Relaxed structures from a DFT study of these cases:
- a Si dangling bond (backed by two Si and one O) with added Cl near the interface of HfSiO4 on Si(001)
- a Si dangling bond (backed by two Si and one O) near the interface of HfSiO4 on Si(001)

They can include metastable forms and reference structures, such as a clean host or a free molecule. Learned potentials proposed many of the starting structures, and made any amorphous part.

A periodic cell (ClH3Hf19O88Si123), relaxed in r2SCAN:
234
Lattice="10.8885 0 0 0 10.8885 0 -1.2979 0.0441 32.6726" pbc="T T T"
O 9.279 1.442 0.13
O 1.303 3.915 0.121
O 3.604 6.843 0.061
Si 4.824 5.792 0.434
Si 5.642 10.251 0.434
Si 0.308 5.203 0.47
Si 8.13 2.507 0.632
Si 7.457 8.668 0.617
Si 10.395 0.372 0.675
Si 2.548 7.944 0.708
Si 2.325 2.968 0.989
Si 9.36 4.182 1.737
Si 6.5 1.249 1.765
Si 6.471 6.887 1.784
Si 3.855 9.543 1.843
Si 9.221 9.595 1.873
Si 3.885 4.27 2.041
Si 1.042 1.414 2.1
Si 1.127 6.743 2.068
Si 7.913 5.503 3.084
Si 2.497 0.004 3.249
Si 5.228 2.71 3.175
Si 10.578 8.193 3.222
Si 7.884 0.05 3.278
Si 10.588 2.868 3.324
Si 5.139 8.169 3.275
Si 2.512 5.515 3.471
Si 6.595 4.108 4.517
Si 3.83 1.408 4.589
Si 9.236 1.442 4.626
Si 9.208 6.838 4.566
Si 1.101 9.54 4.583
Si 6.521 9.553 4.614
Si 1.093 4.129 4.714
Si 3.853 6.892 4.75
Si 10.632 0.049 5.93
Si 5.168 0.042 5.966
Si 2.462 2.729 5.996
Si 7.897 2.791 5.978
Si 5.24 5.452 5.958
Si 10.583 5.514 5.979
Si 2.439 8.24 6.027
Si 7.877 8.187 5.966
Si 6.532 1.411 7.314
Si 3.84 4.114 7.31
Si 1.067 6.858 7.337
Si 9.264 9.568 7.287
Si 1.091 1.376 7.35
Si 9.254 4.137 7.355
Si 6.549 6.822 7.361
Si 3.809 9.597 7.369
Si 7.896 0.031 8.648
Si 2.455 5.482 8.649
Si 2.446 0.044 8.738
Si -0.271 2.757 8.698
Si 5.183 2.764 8.68
Si 7.903 5.477 8.737
Si -0.283 8.222 8.68
Si 5.166 8.197 8.703
Si 9.226 1.385 10.034
Si 1.119 4.129 10.033
Si 6.555 9.565 10.044
Si 3.837 1.423 10.051
Si 6.519 4.109 10.078
Si 3.781 6.832 10.051
Si 9.265 6.869 10.06
Si 1.074 9.544 10.069
Si -0.311 0.019 11.386
Si 5.194 0.05 11.393
Si 7.857 2.712 11.427
Si 2.502 2.798 11.399
Si -0.243 5.502 11.38
Si 5.146 5.484 11.416
Si 2.428 8.179 11.439
Si 7.895 8.204 11.433
Si 1.11 1.391 12.637
Si 9.254 4.128 12.668
Si 3.837 9.57 12.725
Si 3.836 4.136 12.84
Si 1.076 6.817 12.834
Si 6.5 6.844 12.772
Si 9.238 9.571 12.811
Si 6.495 1.367 12.856
Si -0.225 2.766 13.933
Si 2.444 0.051 14.009
Si 7.856 5.41 14.046
Si 5.171 8.255 14.148
Si 5.155 2.754 14.249
Si 2.47 5.485 14.214
Si -0.318 8.184 14.174
Si 7.854 10.875 14.219
Si 9.324 1.46 15.299
Si 1.056 4.043 15.425
Si 9.089 6.83 15.437
Si 1.155 9.576 15.409
Si 3.667 1.387 15.513
Si 6.606 4.083 15.58
Si 3.858 6.88 15.555
Si 6.524 9.504 15.691
Si -0.127 0.204 16.615
Si -0.502 5.306 16.586
Si 5.625 5.883 16.718
Si 8.358 2.974 16.797
Si 2.735 8.53 16.828
Si 4.894 10.792 16.828
Si 2.014 2.453 16.896
Si 7.32 7.551 16.887
O 9.36 4.208 17.258
O 0.898 1.283 17.39
O 3.848 9.64 17.529
H 9.977 10.341 17.624
O 0.321 6.189 17.67
O 5.348 0.822 18.113
O 8.195 2.039 18.095
H 5.254 5.53 18.11
O 2.066 8.211 18.288
O 2.375 2.991 18.378
O 7.617 7.541 18.501
Hf 0.564 7.17 19.313
O 3.129 0.639 19.614
Si 4.762 0.996 19.605
O -0.336 0.449 19.834
O 9.89 8.562 19.768
Hf 3.176 9.412 19.895
Hf 8.814 1.716 19.954
Hf 1.494 2.09 19.973
O 9.793 5.882 19.998
O -0.138 3.255 20.138
O 4.133 7.728 20.1
O 5.068 2.442 20.228
O 4.306 5.04 20.239
O 7.484 0.379 20.294
O 1.92 6.247 20.324
O 1.247 9.213 20.34
O 8.299 3.633 20.436
Hf 8.223 7.284 20.364
Si -0.253 9.84 20.505
O 5.175 10.529 20.468
Si 9.69 4.383 20.709
Si 3.491 6.361 20.734
Si 4.214 3.614 20.998
O 2.675 3.161 21.092
O 7.574 8.98 21.269
Si 6.596 10.354 21.436
O 7.024 6.216 21.648
O 1.36 0.94 21.886
O 9.309 1.653 22.102
O 3.142 9.752 22.053
O -0.655 9.898 22.066
O 9.93 4.721 22.285
O 3.593 6.549 22.316
O 9.272 7.352 22.345
O 4.88 3.878 22.487
O 6.887 0.561 22.646
O 5.707 9.233 22.601
Si 2.638 0.286 22.716
O 3.812 1.34 22.909
Si 7.995 1.658 23.117
Si 9.636 6.023 23.215
Hf 7.317 7.993 23.189
Hf -0.209 0.385 23.313
Hf 6.531 5.031 23.318
Hf 4.1 8.177 23.316
O 7.317 3.104 23.357
O 5.71 6.952 23.891
O 2.038 7.988 23.994
O 8.226 5.89 24.05
O 1.828 10.895 24.108
Hf 4.55 2.677 24.176
O 0.022 6.158 24.174
O 8.877 0.977 24.344
O 7.802 9.127 24.658
Si 1.327 6.799 24.856
O -0.262 9.997 24.941
O 5.673 1.317 24.989
O 5.6 4.375 25.157
O 2.443 5.655 25.172
O 3.934 9.164 25.161
O 2.99 3.099 25.311
Hf 1.711 9.407 25.722
Hf 8.837 10.297 25.791
Si 2.518 4.386 26.177
O 0.957 7.643 26.19
Si 5.891 1.088 26.55
Si 4.5 9.248 26.683
O 7.417 0.652 26.899
O 9.792 1.145 26.928
O 1.052 4.286 26.888
O 5.039 10.715 27.019
O 5.614 8.139 27.071
Hf 5.693 4.412 27.196
O 5.625 2.481 27.294
O 1.102 10.518 27.258
O 3.576 4.603 27.418
O 8.943 9.141 27.398
O 3.131 9.112 27.521
O 7.608 4.721 27.714
Si 0.153 0.735 27.811
O 1.124 1.979 28.283
Si 5.753 7.637 28.634
Hf 8.357 1.085 28.663
Hf 0.585 4.066 28.727
O 5.152 6.125 28.658
O 9.55 3.2 28.845
Si 8.43 8.867 28.896
O 3.62 0.84 28.988
Si 8.636 4.597 28.958
O -0.93 5.604 29.03
O 7.339 7.66 29.007
O -0.657 0.329 29.193
Si 2.338 1.65 29.425
O 7.803 10.248 29.455
O 5.242 3.787 29.552
O 1.605 5.669 29.623
O 4.855 8.559 29.587
Hf 3.662 5.009 29.695
Hf 3.291 9.782 29.661
O 7.165 2.064 29.807
O 2.392 3.263 29.768
O -1.123 8.483 29.813
O 1.584 8.673 29.926
O 1.617 0.475 30.322
O 7.721 4.551 30.307
Si 6.548 3.401 30.433
Hf 0.184 6.981 30.369
Hf 0.149 10.035 30.685
O 3.933 5.341 31.597
O 3.847 10.251 31.558
O -0.899 6.033 31.718
H 6.591 8.295 31.927
O 6.137 3.214 31.977
O -0.955 10.844 32.049
O 0.366 8.411 32.058
Cl 2.422 1.993 32.496

A periodic cell (ClH3Hf19O88Si123), relaxed in HSE06:
234
Lattice="10.8885 0 0 0 10.8885 0 -1.2979 0.0441 32.6726" pbc="T T T"
O 3.608 6.844 0.094
O 9.282 1.437 0.16
O 1.294 3.908 0.156
Si 0.307 5.199 0.492
Si 4.825 5.79 0.451
Si 5.634 10.25 0.458
Si 8.135 2.503 0.645
Si 10.392 0.364 0.7
Si 2.547 7.94 0.727
Si 7.449 8.673 0.65
Si 2.32 2.967 1.019
Si 6.499 1.249 1.776
Si 9.36 4.179 1.754
Si 6.469 6.883 1.804
Si 3.852 9.538 1.865
Si 9.214 9.595 1.901
Si 1.039 1.408 2.124
Si 3.885 4.271 2.058
Si 1.125 6.742 2.086
Si 7.913 5.501 3.098
Si 5.227 2.707 3.187
Si 10.575 8.19 3.239
Si 7.878 0.053 3.295
Si 10.586 2.866 3.341
Si 5.138 8.165 3.29
Si 2.496 10.888 3.267
Si 2.512 5.515 3.487
Si 6.595 4.105 4.526
Si 3.83 1.406 4.6
Si 9.233 1.441 4.639
Si 9.207 6.834 4.579
Si 1.099 9.536 4.596
Si 6.518 9.55 4.625
Si 1.093 4.127 4.725
Si 3.853 6.891 4.765
Si 10.631 0.047 5.936
Si 5.167 0.039 5.974
Si 2.462 2.726 6.003
Si 7.895 2.79 5.988
Si 5.241 5.448 5.964
Si 10.583 5.511 5.987
Si 2.438 8.238 6.037
Si 7.876 8.185 5.974
Si 6.531 1.408 7.318
Si 3.84 4.112 7.313
Si 1.066 6.855 7.342
Si 9.264 9.566 7.291
Si 1.09 1.372 7.353
Si 9.254 4.135 7.361
Si 6.549 6.818 7.364
Si 3.808 9.595 7.374
Si 7.897 0.029 8.648
Si 2.457 5.479 8.649
Si 2.445 0.042 8.74
Si -0.27 2.754 8.697
Si 5.184 2.762 8.68
Si 7.903 5.475 8.738
Si -0.283 8.22 8.68
Si 5.167 8.194 8.702
Si 3.837 1.421 10.047
Si 9.227 1.383 10.031
Si 1.121 4.125 10.027
Si 3.783 6.83 10.047
Si 6.556 9.562 10.039
Si 6.52 4.106 10.075
Si 9.266 6.867 10.057
Si 1.074 9.542 10.067
Si -0.31 0.018 11.38
Si 5.196 0.048 11.383
Si 7.859 2.709 11.42
Si 2.504 2.797 11.393
Si -0.24 5.498 11.369
Si 5.148 5.482 11.409
Si 2.43 8.177 11.432
Si 7.897 8.202 11.425
Si 1.112 1.39 12.628
Si 9.257 4.126 12.655
Si 3.842 9.568 12.713
Si 6.496 1.364 12.844
Si 3.84 4.135 12.83
Si 1.079 6.812 12.82
Si 6.502 6.842 12.761
Si 9.239 9.569 12.8
Si -0.224 2.766 13.919
Si 2.452 0.051 13.994
Si 7.86 5.408 14.03
Si 5.177 8.255 14.132
Si 5.161 2.754 14.235
Si 2.476 5.484 14.2
Si -0.315 8.179 14.153
Si 7.85 10.869 14.205
Si 9.319 1.457 15.277
Si 1.061 4.043 15.408
Si 9.091 6.829 15.416
Si 1.161 9.567 15.379
Si 3.674 1.389 15.497
Si 3.866 6.883 15.535
Si 6.615 4.082 15.562
Si 6.524 9.498 15.678
Si -0.125 0.196 16.572
Si -0.497 5.307 16.564
Si 5.634 5.884 16.692
Si 8.364 2.971 16.782
Si 2.741 8.534 16.809
Si 4.896 10.792 16.816
Si 2.011 2.444 16.872
Si 7.329 7.549 16.873
O 9.366 4.207 17.223
O 0.905 1.268 17.329
O 3.846 9.646 17.51
H 9.992 10.337 17.594
O 0.312 6.189 17.656
O 5.348 0.815 18.105
O 8.21 2.053 18.089
H 5.254 5.525 18.08
O 2.074 8.212 18.266
O 2.355 2.972 18.359
O 7.636 7.537 18.483
Hf 0.58 7.17 19.292
O 3.144 0.646 19.615
Si 4.775 0.999 19.6
O -0.332 0.448 19.823
O 9.908 8.559 19.76
Hf 8.822 1.721 19.95
Hf 3.189 9.419 19.886
Hf 1.514 2.103 19.982
O 9.809 5.884 19.998
O -0.125 3.256 20.145
O 4.142 7.734 20.074
O 5.077 2.449 20.215
O 4.327 5.051 20.239
O 7.487 0.392 20.296
O 1.941 6.254 20.3
O 1.261 9.219 20.316
O 8.32 3.639 20.436
Hf 8.238 7.289 20.351
Si -0.238 9.842 20.492
O 5.186 10.537 20.466
Si 9.707 4.388 20.709
Si 3.505 6.373 20.718
Si 4.236 3.624 20.993
O 2.699 3.176 21.085
O 7.58 8.983 21.258
Si 6.607 10.358 21.431
O 7.048 6.225 21.65
O 1.371 0.947 21.882
O 3.152 9.76 22.048
O -0.63 9.9 22.05
O 9.315 1.648 22.1
O 9.946 4.73 22.282
O 3.603 6.58 22.296
O 9.282 7.357 22.336
O 4.899 3.879 22.483
O 6.903 0.556 22.647
O 5.722 9.237 22.596
Si 2.644 0.29 22.712
O 3.807 1.347 22.922
Si 8.006 1.656 23.117
Si 9.649 6.032 23.207
Hf 7.33 7.996 23.178
Hf -0.203 0.383 23.305
Hf 6.553 5.031 23.316
Hf 4.116 8.186 23.321
O 7.331 3.1 23.355
O 5.725 6.953 23.877
O 8.242 5.896 24.043
O 2.059 7.985 24.009
O 1.826 10.893 24.096
Hf 4.553 2.687 24.178
O 0.035 6.17 24.163
O 8.89 0.976 24.342
O 7.83 9.114 24.655
Si 1.332 6.804 24.862
O -0.258 10.008 24.938
O 5.67 1.331 24.997
O 5.616 4.378 25.154
O 2.437 5.658 25.19
O 3.934 9.173 25.173
O 3 3.112 25.314
Hf 1.709 9.414 25.719
Hf 8.84 10.295 25.793
Si 2.524 4.388 26.189
O 0.95 7.653 26.183
Si 5.894 1.096 26.553
Si 4.49 9.266 26.696
O 7.414 0.644 26.901
O 9.786 1.143 26.947
O 1.066 4.276 26.904
O 5.03 10.734 27.023
O 5.599 8.157 27.086
Hf 5.701 4.419 27.197
O 1.1 10.537 27.244
O 5.645 2.49 27.296
O 3.587 4.602 27.425
O 8.943 9.15 27.41
O 3.123 9.131 27.53
O 7.614 4.726 27.724
Si 0.151 0.735 27.823
O 1.117 1.976 28.31
Si 5.741 7.644 28.642
Hf 8.357 1.082 28.666
Hf 0.585 4.065 28.739
O 5.149 6.129 28.66
O 9.551 3.201 28.848
Si 8.428 8.871 28.904
O 3.606 0.837 29.02
Si 8.638 4.593 28.965
O -0.927 5.595 29.047
O 7.327 7.676 29.011
O -0.656 0.322 29.2
Si 2.326 1.647 29.452
O 7.809 10.25 29.467
O 5.251 3.797 29.568
O 1.603 5.665 29.637
O 4.838 8.554 29.598
Hf 3.665 5.006 29.71
Hf 3.283 9.783 29.687
O 7.171 2.068 29.808
O 2.388 3.261 29.781
O -1.131 8.477 29.826
O 1.57 8.681 29.939
O 1.606 0.474 30.348
O 7.727 4.547 30.312
Si 6.556 3.399 30.441
Hf 0.179 6.976 30.384
Hf 0.136 10.032 30.703
O 3.925 5.346 31.612
O 3.843 10.243 31.584
O -0.888 6.026 31.741
O 6.155 3.209 31.985
H 6.588 8.304 31.962
O 0.373 8.404 32.07
O -0.96 10.827 32.079
Cl 2.417 1.999 32.525
